formula & space group & system & functional & remark & result \\
\hline
potassium hexabromoselenate(IV) (K$_2$SeBr$_6$) & Fm$\bar{3}$m & ε_[110] = -2%, uniaxial & PBEsol+D3(BJ) & doubtful & hole mass (harmonic mean over directions) 0.804 m_e \\
Sr-Hf-Cu compound SrHfCu$_{10}$ & P6/mmm & (10$\bar{1}$0) in-plane biaxial strain of -1.5% & DFT (PBEsol) & doubtful & mean in-plane stress, positive in tension -3.425 GPa \\
GaCuCl$_2$Br$_2$ & Cm & - & r2SCAN meta-GGA & - & calculated smallest direct gap 0.883 eV \\
Li$_9$P$_2$N & R$\bar{3}$m & (10$\bar{1}$0) in-plane biaxial strain of +3% & DFT (PBEsol) & without LO-TO splitting & highest zone-center phonon 623 cm⁻¹ \\
C14 Os$_2$Y & - & - & DFT (PBEsol) & - & volume 17.5 Å³ per atom \\
CuSnAl2S5 & P3m1 & - & DFT (PBE) & - & density of states within about 0.2 eV of the Fermi level 0.318 states/eV per atom \\
NbMoRuCo & Pmmm & -0.5% biaxial strain in the (100) plane & DFT-LDA & - & density of states within about 0.2 eV of the Fermi level 1.049 states/eV per atom; mean Fermi velocity 4.642 10⁵ m/s; energy relative to the unstrained cell 0.606 meV/atom; mean in-plane stress, positive in tension -1.405 GPa \\
Ge$_2$VSbTe$_5$ & P3m1 & - & r2SCAN meta-GGA & - & magnetic moment 0.24 μB per atom \\